Computed values

compound & symmetry & case & method & result \\
\hline
F$_6$K$_2$MnNa & #139 & (001) biaxial strain, ε = +2.4% & MACE-MPA-0 (machine-learned potential) & energy relative to the unstrained structure 4.220 meV atom⁻¹; mean biaxial stress (tension positive) 1.700 GPa \\
Co$_9$MoTa$_2$ & #166 & uniaxial [0001] strain of +0.8% & PET-OMat-S (machine-learned potential) & energy relative to the unstrained structure 0.878 meV atom⁻¹; stress along the uniaxial loading direction (positive for tension) 2.917 GPa \\
MgO$_6$Zn$_5$ & #8 & (001) biaxial strain, ε$_∥$ = -3.6%, ε$_⊥$ = 0 & SevenNet-0 (machine-learned potential) & energy relative to the unstrained structure 32.00 meV atom⁻¹; mean biaxial stress (tension positive) -12.33 GPa \\
Mo3Si5C8 & P3m1 & +1.5% biaxial strain in the (0001) plane & PET-MAD-S 1.6 (machine-learned potential) & energy relative to the unstrained structure 6.725 meV atom⁻¹; mean biaxial stress (tension positive) 6.229 GPa \\
magnesia & - & (111) biaxial strain, ε = +1.5% & PET-OMat-S+D3(BJ) (machine-learned potential) & energy relative to the unstrained structure 4.910 meV atom⁻¹; mean biaxial stress (tension positive) 5.511 GPa \\
MoN$_3$Zr$_2$ & #164 & (0001) biaxial strain, ε = +1% & PET-OMAD-S (machine-learned potential) & energy relative to the unstrained structure 3.073 meV atom⁻¹; mean biaxial stress (tension positive) 4.334 GPa \\
TiSiO4 & F-43m & +1.5% biaxial strain in the (001) plane & rigid-ion Morse (force field) & energy relative to the unstrained structure 2.434 meV atom⁻¹; mean biaxial stress (tension positive) 1.294 GPa \\
ordered Ta$_{0.5}$Nb$_{0.5}$Ru & #123 & (001) biaxial strain, ε = -2.4% & PET-OMat-S (machine-learned potential) & energy relative to the unstrained structure 18.15 meV atom⁻¹; mean biaxial stress (tension positive) -7.623 GPa \\
HfSe$_8$Ti$_2$Zr & #21 & (010) biaxial strain, ε$_∥$ = -2.25%, ε$_⊥$ = 0 & DFT-PBEsol & energy relative to the unstrained structure 18.51 meV atom⁻¹; mean biaxial stress (tension positive) -5.779 GPa \\
WSeS & - & sheet, +2.25% uniaxial strain along a shortest lattice vector & Stillinger-Weber (force field) & energy relative to the unstrained structure 5.607 meV atom⁻¹; σ$_{2D}$ (uniaxial, tensile positive) 2.662 N/m \\
ordered PbS$_{0.5}$Se$_{0.5}$ & #166 & uniaxial [1-100] strain of -1% & DFT (LDA) & energy relative to the unstrained structure 0.545 meV atom⁻¹; stress along the uniaxial loading direction (positive for tension) -0.616 GPa \\
scandium aluminate perovskite & - & (010) biaxial strain, ε = -1.5% & DFT-PBEsol & energy relative to the unstrained structure 5.918 meV atom⁻¹; mean biaxial stress (tension positive) -6.614 GPa \\